Computed values

Lu2HfN3 [P-3m1, No. 164] by mTASK -> computed bandgap energy 0.00 eV
delafossite YCuO2 [R-3m, No. 166], -2% uniaxial strain along [11-20] by HISS -> computed bandgap energy 4.44 eV [measured: unstrained YCuO2 (phase not stated): optical gap 3.5 eV]
TlHSe [P-1, No. 2] by HISS -> computed bandgap energy 1.24 eV
Na2ScO6Cl [R-3, No. 148] by HSE06 -> computed bandgap energy 3.11 eV
Ag2CdGeTe4 [I-42m, No. 121] by r2SCAN (remark: doubtful: the gap is so narrow that the bands may be crossed or inverted) -> computed bandgap energy 0.08 eV
MgLa2FeS6 [R-3] by PBEsol+DMFT -> computed bandgap energy 0.00 eV
Cd3Mn3Se4Te2 [P3m1, No. 156] by PBEsol+DMFT (remark: not the ground state) -> computed bandgap energy 0.64 eV
LaTaO4 [I41/amd], on the lattice of LaVO4 by r2SCAN -> computed bandgap energy 5.37 eV
NaIrSe2 [R3m, No. 160] by HSE06 -> computed bandgap energy 1.64 eV
LiIrSSe [R3m, No. 160] by r2SCAN -> computed bandgap energy 0.99 eV
delafossite CuInO2 [R-3m], +3.6% shear strain between [11-20] and [1-100] by PBEsol+D3(BJ) -> computed bandgap energy 0.40 eV
MgZn4Se2Te3 [I-4m2, No. 119], +2.4% uniaxial strain along [001] by LAK -> computed bandgap energy 1.86 eV
AgAuCaGeTe4 [I-4, No. 82] by PBEsol (remark: doubtful: the gap is so narrow that the bands may be crossed or inverted) -> computed bandgap energy 0.12 eV
Rb2Sr2AsSb [P4mm, No. 99], on the lattice of Rb2Ca2AsSb by PBEsol+D3 -> computed bandgap energy 1.12 eV
InGa3Te2S2 [P3m1, No. 156], at 6 GPa by HSE06+D3(BJ) -> computed bandgap energy 0.27 eV
Hg2Zn3S4Se [Imm2, No. 44], on the lattice of Cd2Zn3S4Se by DD-RSH-CAM -> computed bandgap energy 1.84 eV
La2Ag3AuSi4 [C222, No. 21], at 1.5 GPa by PBEsol -> computed bandgap energy 0.00 eV
B2CS [I-42d, No. 122] by GLLB-SC -> computed bandgap energy 2.26 eV
Rb2RuO2Cl4 [I4/mmm, No. 139] by DD-RSH-CAM -> computed bandgap energy 5.22 eV
RuPtNiAl3 [P4mm, No. 99] by SCAN -> computed bandgap energy 0.00 eV
TaMoPt2 [Pmmm, No. 47] by HSE06 -> computed bandgap energy 0.00 eV
Nb2Mo2CN3 [Pm, No. 6] by HSE06 -> computed bandgap energy 0.00 eV
BaSrPtZn [R3m, No. 160] by HSE12+SOC -> computed bandgap energy 0.00 eV
NiSnO3 [R-3], -0.75% uniaxial strain along [11-20] by PBEsol -> computed bandgap energy 0.56 eV
SrPdH6 [R-3m], -2.25% uniaxial strain along [0001], other dimensions held by revPBE0 -> computed bandgap energy 3.44 eV
SrAgSeCl [P4/nmm] by PBEsol -> computed bandgap energy 1.13 eV
AlNb2MoW2 [C2/m] by HSE06 -> computed bandgap energy 0.00 eV
Na2H2ClF3 [Pm], +3% biaxial strain in the (001) plane by r2SCAN -> computed bandgap energy 5.64 eV
CsRb2Ir3S6 [Cm], +2% biaxial strain in the (001) plane by HSE06 -> computed bandgap energy 2.30 eV
AlNbO4 [I-4m2], -1% biaxial strain in the (001) plane by HSE06 -> computed bandgap energy 3.02 eV
Na2TlInBr4 [P2/m, No. 10] by GW (G0W0@r2SCAN) -> computed bandgap energy 4.06 eV
La2ScZn [P4mm, No. 99] by HSE06 (remark: doubtful: it relaxed to a cell whose proportions differ from the given one's by over 8%) -> computed bandgap energy 0.00 eV